Computed values

| formula | symmetry | system | functional | remark | result |
|---|---|---|---|---|---|
| extra Y atom in FSG dielectric (SiOF) (7% F) | - | defect charge 0, energetically preferred site of each cell, arithmetic mean over cells | r2SCAN meta-GGA | the glass is a bond-switching model; charge or spin leaves the guest in some cells | Bader charge of Y 2.23 e; net spin moment 1 μB |
| cubic Y2O3 | Ia-3 | Bi on Y's site, charge -2, on the Y site with 6 O at 2.25 to 2.33 Å | r2SCAN meta-GGA | - | Bader charge of Y (mean over 3 atoms 3.4 Å from the defect's centre) 2.16 e; Bader charge of Y (one atom 3.5 Å from the defect's centre) 2.19 e; Bader charge of Y (mean over 2 atoms 3.6 Å from the defect's centre) 2.19 e; Bader charge of Y (one atom 3.7 Å from the defect's centre) 2.20 e; Bader charge of O (one atom 3.7 Å from the defect's centre) -1.47 e; Bader charge of O (one atom 3.9 Å from the defect's centre) -1.47 e |
| ordered Hf0.5Zr0.5O2 | Pc | substitutional Al on the Hf site complexed with substitutional Y on the Zr site, polar orthorhombic phase, Hf and Zr in alternate (001) planes, charge -2, atom: Y with 8 O at 2.13 to 3.04 Å, part of the defect | r2SCAN meta-GGA | - | Bader charge of Y (ground state) 2.24 e |
| Y at an Ta site in a-Ta4N | - | site-averaged | r2SCAN meta-GGA | a learned potential made the glass | Bader charge of Y 1.30 e; Bader volume of Y 13.9 Å³; magnetic moment of Y 0 μB; distance from Y to its nearest atom 2.29 Å |
| Ru2Al3 | I4/mmm | substitutional Y on the Al site, energetically preferred site among the inequivalent ones | r2SCAN meta-GGA | - | Bader charge of Y 1.49 e; magnetic moment of Y 0 μB; relaxation volume 13.3 Å³; shortest Y-Ru distance 2.75 Å; shortest Y-Al distance 2.87 Å |
| IrO2 | P42/mnm | Y diffusion via vacancies, occupying the Ir lattice site, associated with a missing Ir atom | r2SCAN meta-GGA | a structure wasn't relaxed in its final electronic state | Bader charge of Y (in the lowest state) 2.25 e; magnetic moment of Y (in the lowest state) 0.02 μB; relaxation volume (in the lowest state) 3.0 Å³; shortest Y-O distance (in the lowest state) 2.11 Å |
| amorphous SiOCN with 11% H and one added Y atom | - | charge state +1, averaged over cells | r2SCAN meta-GGA | the glass is a bond-switching model | Bader charge of Y (at the start of migration) 2.24 e; net spin moment (at the start of migration) 0.0 μB; distance from Y to its nearest atom (at the start of migration) 2.04 Å; strain energy of the glass (at the start of migration) 7.58 eV |
| individual Y atom on a free-standing 1H-MoSe2 membrane with a defect cut from its upper face by removing one Mo and three Se atoms bonded to it | - | as adsorbed, bottom-side approach | r2SCAN+rVV10 | - | Bader charge of Y 1.73 e; Hirshfeld moment of Y 0.04 μB; net spin moment 1 μB; shortest Y-Se distance 2.69 Å; shortest Y-Mo distance 3.01 Å |
| ScAl | Pm-3m | Y diffusion via vacancies, occupying the Sc lattice site, associated with a missing Sc atom | r2SCAN meta-GGA | - | Bader charge of Y (at the transition state) 1.25 e; magnetic moment of Y (at the transition state) 0 μB; relaxation volume (at the transition state) 7.6 Å³; shortest Y-Al distance (at the transition state) 2.94 Å; shortest Y-Sc distance (at the transition state) 3.23 Å |
| HfC | Fm-3m | Y on Hf's site | r2SCAN meta-GGA | - | Bader charge of Y 1.76 e; magnetic moment of Y 0 μB; relaxation volume 6.0 Å³; shortest Y-C distance 2.40 Å |
| Y at an Ta site in a-Ta50C25N25 | - | site-averaged | r2SCAN meta-GGA | a learned potential made the glass | Bader charge of Y 1.64 e; Bader volume of Y 12.4 Å³; magnetic moment of Y 0 μB; distance from Y to its nearest atom 2.23 Å |
| alpha-Al2O3 | R-3c | N on O's site next to Y on Al's site, charge +1, atom: Y with 9 O at 2.08 to 3.07 Å and 1 N at 2.19 Å, part of the defect | r2SCAN meta-GGA | - | Bader charge of Y (ground state) 2.16 e |
| RuSi | Pm-3m | Y diffusion via vacancies, occupying the Ru lattice site, associated with a missing Ru atom | r2SCAN meta-GGA | - | Bader charge of Y (at the transition state) 1.47 e; magnetic moment of Y (at the transition state) 0 μB; relaxation volume (at the transition state) 19.1 Å³; shortest Y-Si distance (at the transition state) 2.70 Å; shortest Y-Ru distance (at the transition state) 2.78 Å |
| Y interstitial in a-Ti47N33O20 | - | largest interstitial voids as initial sites, relaxed, arithmetic mean over sites | r2SCAN meta-GGA | a learned potential made the glass | Bader charge of Y (at rest) 2.03 e; Bader volume of Y (at rest) 12.7 Å³; magnetic moment of Y (at rest) 0 μB; distance from Y to its nearest atom (at rest) 2.19 Å |